Calculated properties

crystal; case; theory; remark; result
rutile TiO2 with 1 Al for Ti and 1 F for O in 8 formula units; lowest arrangement found, (110) film clamped to the lattice of MoO2, space group P1, the ideal rutile cell's axes a ≤ b; DFT (PBEsol); "not checked against measurements; the cell is polar, so this may be a frozen ferroelectric's response; undoped rutile TiO2 comes out much too soft; includes local shifts around the defects"; P_ion (formal charges) 11.0 μC/cm2
β-Si3N4(0001) (6.0 NH2/nm², 6.0 NH/nm²); adsorbed product of the step N-Hf(NH2)2(NEtMe)* + NH3 → N-Hf(NH2)3* + HNEtMe (earlier: Hf(NEtMe)4 binds at N-H and loses NEtMe as HNEtMe, then NH3 replaces the grafted group's NEtMe with NH2, releasing HNEtMe (twice)), θ = 0.67 nm⁻²; r²SCAN on r²SCAN+rVV10 geometries; the product may have lower forms; adsorbate-induced VL shift vs. the surface before adsorption 0.44 eV
a-InGaZnO4 (cooling rate 3 K/ps); "O atom (bonded to 1 In and 2 Ga; 3.81 Å from the defect) at interstitial H (charge -1; as a hydroxyl; nearest metals Ga at 2.3 Å, Ga at 2.5 Å, In at 2.7 Å, In at 2.9 Å and Ga at 2.9 Å)"; DFT (r2SCAN); "such values missed their lab check; a learned potential made the glass; it may ionize in a larger cell; metals trap two of the electrons, and in HSE06 such forms are almost never as stable as charge +1; includes a lasting rearrangement of the glass"; "¹⁷O NMR quadrupolar coupling parameter C_Q 5.79 MHz; EFG asymmetry parameter η 0.17"
CoCp(CO)2/Si2Cl6/H2 thermal ALD process for CoSi on Co/Si-terminated CoSi(100); doses: 10 Pa for 2 s then 100 Pa for 10 s then 100 Pa for 10 s, with 5 s purges; a mean-field microkinetic model on RPBE//rev-vdW-DF2 (worse than guessing on published processes); "this model missed its lab check; growth from the precursor alone may be false; the model has no sink for the precursor's carbon, so any that stays limits growth; some by-products' volatility is assumed; self-limited growth, off the film's composition"; "net growth per cycle (GPC) of Co at 400 °C 3.0 atoms/nm²; net growth per cycle (GPC) of Si at 400 °C 0.68 atoms/nm²"